DFT results

* hydroxylated m-HfO2(-111) with 2.3 terminal OH, 2.3 bridging OH and 2.3 H2O per nm²: r2SCAN ΔSCF on r2SCAN+rVV10 geometries (remark: its lab check passed, but had no case like this; its calibration, in a metal, may not carry over) hafnium 4f7/2 ionisation energy (interior line, approx. 5 Å below the surface, relative to vacuum, calibrated against a single measured line) 20.85 eV